According to PBE with harmonic solubility and trapping, H in Ir with 100 ppm Pd at 490 °C has a log10 of the apparent Sieverts' law constant in mol/(m³ Pa^0.5) of -6.36.